{"formula": "GeSSe", "case": "sheet, +1% biaxial strain in its plane", "xc": "SevenNet-l3i5 (machine-learned potential)", "energy relative to the unstrained cell [meV/atom]": 2.017, "mean in-plane stress, positive in tension [N/m]": 0.855}
{"formula": "MoW", "sg": "#25", "case": "[010] axis strained by +2.4%, remaining dimensions unchanged", "xc": "EAM (force field)", "energy relative to the unstrained cell [meV/atom]": 13.10, "uniaxial stress, positive in tension [GPa]": 10.86}
{"formula": "AlGaP2", "sg": "#160", "case": "(11-20) biaxial strain, ε = -2.25%", "xc": "PET-MAD-S 1.6 (machine-learned potential)", "energy relative to the unstrained cell [meV/atom]": 11.15, "mean in-plane stress, positive in tension [GPa]": -4.054}
{"formula": "VTiP2S6", "case": "ultrathin sheet, strained +1.6% along both in-plane axes", "xc": "PET-OMat-S (machine-learned potential)", "energy relative to the unstrained cell [meV/atom]": 3.979, "mean in-plane stress, positive in tension [N/m]": 1.273}
{"formula": "Cu2YLaSb4", "sg": "#99", "case": "-2.4% [100] uniaxial strain", "xc": "MACE-MPA-0 (machine-learned potential)", "energy relative to the unstrained cell [meV/atom]": 3.791, "uniaxial stress, positive in tension [GPa]": -2.098}
{"formula": "HfGeO4", "sg": "#65", "case": "(010) biaxial strain, ε = -0.8%", "xc": "PBEsol", "energy relative to the unstrained cell [meV/atom]": 3.276, "mean in-plane stress, positive in tension [GPa]": -5.615}
{"formula": "Sr2CaTi2O7", "sg": "I4mm", "case": "+0.75% biaxial strain in the (100) plane", "xc": "PET-MAD-S 1.6 (machine-learned potential)", "energy relative to the unstrained cell [meV/atom]": 1.400, "mean in-plane stress, positive in tension [GPa]": 2.330}
{"formula": "wurtzite LiCl", "case": "(0001) biaxial strain, ε = -1.6%", "xc": "MACE-MPA-0 (machine-learned potential)", "energy relative to the unstrained cell [meV/atom]": 1.472, "mean in-plane stress, positive in tension [GPa]": -0.697}
{"formula": "ZnMgSe2", "sg": "#160", "case": "[0001] axis strained by +3%, remaining dimensions unchanged", "xc": "PBE", "energy relative to the unstrained cell [meV/atom]": 6.216, "uniaxial stress, positive in tension [GPa]": 2.596}
{"formula": "Re2ZrHfSi2", "sg": "#38", "case": "-1.5% [100] uniaxial strain", "xc": "PET-OMAD-S (machine-learned potential)", "energy relative to the unstrained cell [meV/atom]": 2.793, "uniaxial stress, positive in tension [GPa]": -3.821}
{"formula": "Al4Mo6Nb5Ta", "sg": "#5", "case": "(001) biaxial strain, ε = +1.2%", "xc": "PBE", "energy relative to the unstrained cell [meV/atom]": 5.273, "mean in-plane stress, positive in tension [GPa]": 4.535}
{"formula": "MoWTe4", "case": "ultrathin sheet, strained +1% along both in-plane axes", "xc": "PBEsol", "energy relative to the unstrained cell [meV/atom]": 2.082, "mean in-plane stress, positive in tension [N/m]": 1.067}
{"formula": "Sn2Au", "sg": "#61", "case": "(001) biaxial strain, ε = -0.75%", "xc": "PET-MAD-S 1.6 (machine-learned potential)", "energy relative to the unstrained cell [meV/atom]": 0.370, "mean in-plane stress, positive in tension [GPa]": -0.305}
{"formula": "L10 PdNi", "sg": "#123", "case": "+1.2% [100]/[001] shear strain", "xc": "MEAM (force field)", "energy relative to the unstrained cell [meV/atom]": 0.543, "shear stress [GPa]": 1.105}
{"formula": "Mg3ZnSe4", "sg": "R-3m", "case": "+6.75% shear strain between [0001] and [1-100]", "xc": "PET-OMat-S (machine-learned potential)", "energy relative to the unstrained cell [meV/atom]": 10.11, "shear stress [GPa]": 2.389}
{"formula": "Ge3Si3N8", "sg": "#174", "case": "+3% [0001] uniaxial strain", "xc": "PET-OMat-S (machine-learned potential)", "energy relative to the unstrained cell [meV/atom]": 12.73, "uniaxial stress, positive in tension [GPa]": 11.50}
{"formula": "MoW3", "sg": "#10", "case": "+1.5% [001]/[010] shear strain", "xc": "EAM (force field)", "energy relative to the unstrained cell [meV/atom]": 1.641, "shear stress [GPa]": 2.209}
{"formula": "Ag3LiCl4", "sg": "#12", "case": "+3% biaxial (001) strain at constant perpendicular cell length", "xc": "PET-MAD-S 1.6 (machine-learned potential)", "energy relative to the unstrained cell [meV/atom]": 9.647, "mean in-plane stress, positive in tension [GPa]": 2.357}
{"formula": "double perovskite Pb2ScSbO6", "case": "(001) biaxial strain, ε = +1.5%", "xc": "SevenNet-l3i5 (machine-learned potential)", "energy relative to the unstrained cell [meV/atom]": 5.197, "mean in-plane stress, positive in tension [GPa]": 3.938}
{"formula": "Nb2Hf3O10", "sg": "#139", "case": "(001) biaxial strain, ε = +1.2%", "xc": "r2SCAN", "energy relative to the unstrained cell [meV/atom]": 5.737, "mean in-plane stress, positive in tension [GPa]": 7.506}
{"formula": "Fe4ZnCaO8", "sg": "#160", "case": "-1.5% [1-100] uniaxial strain", "xc": "rigid-ion Morse (force field)", "energy relative to the unstrained cell [meV/atom]": 1.437, "uniaxial stress, positive in tension [GPa]": -2.776}
{"formula": "As2Se3", "sg": "#12", "case": "-1% [001] uniaxial strain", "xc": "PBE+D3(BJ)", "energy relative to the unstrained cell [meV/atom]": 0.374, "uniaxial stress, positive in tension [GPa]": -0.488}
{"formula": "defect chalcopyrite Ga2CdSe4", "sg": "#82", "case": "(001) biaxial strain, ε = -1.5%", "xc": "SevenNet-l3i5 (machine-learned potential)", "energy relative to the unstrained cell [meV/atom]": 1.391, "mean in-plane stress, positive in tension [GPa]": -0.555}
{"formula": "Ti2S3Se", "case": "ultrathin sheet, +2% uniaxial strain along the shortest lattice vector, other dimensions fixed", "xc": "MACE-MPA-0 (machine-learned potential)", "energy relative to the unstrained cell [meV/atom]": 3.242, "uniaxial stress, positive in tension [N/m]": 1.551}
{"formula": "Li3PS4", "sg": "I-42m", "case": "+1% uniaxial strain along [110]", "xc": "RPBE+D3", "energy relative to the unstrained cell [meV/atom]": 0.103, "uniaxial stress, positive in tension [GPa]": 0.212}
{"formula": "LaZnKH6", "sg": "#156", "case": "+4.5% [0001]/[1-100] shear strain", "xc": "r²SCAN+D3(BJ)-ATM", "energy relative to the unstrained cell [meV/atom]": 2.572, "shear stress [GPa]": 1.616}
{"formula": "InS", "case": "ultrathin sheet, uniaxial ΔL/L0 = +0.75% along the in-plane direction orthogonal to a shortest lattice vector", "xc": "PET-OMAD-S (machine-learned potential)", "energy relative to the unstrained cell [meV/atom]": 0.261, "uniaxial stress, positive in tension [N/m]": 0.361}
{"formula": "Li2CoRhO4", "sg": "C2/m", "case": "-1.5% biaxial strain in the (100) plane", "xc": "PET-OMat-S (machine-learned potential)", "energy relative to the unstrained cell [meV/atom]": 4.281, "mean in-plane stress, positive in tension [GPa]": -5.201}
{"formula": "SiGe", "sg": "#156", "case": "[11-20] axis strained by +3.6%, remaining dimensions unchanged", "xc": "PET-OMat-S (machine-learned potential)", "energy relative to the unstrained cell [meV/atom]": 12.03, "uniaxial stress, positive in tension [GPa]": 4.704}
{"formula": "Ga4CdZnO8", "sg": "#216", "case": "(001) biaxial strain, ε = -4.5%", "xc": "SevenNet-l3i5 (machine-learned potential)", "energy relative to the unstrained cell [meV/atom]": 24.85, "mean in-plane stress, positive in tension [GPa]": -8.051}
{"formula": "TaWO5", "sg": "Amm2", "case": "+3% biaxial strain in the (100) plane", "xc": "PET-OMAD-S (machine-learned potential)", "energy relative to the unstrained cell [meV/atom]": 38.20, "mean in-plane stress, positive in tension [GPa]": 13.95}
{"formula": "high quartz (SiO2)", "case": "(0001) biaxial strain, ε = +2%", "xc": "PET-MAD-S 1.6 (machine-learned potential)", "energy relative to the unstrained cell [meV/atom]": 4.867, "mean in-plane stress, positive in tension [GPa]": 2.872}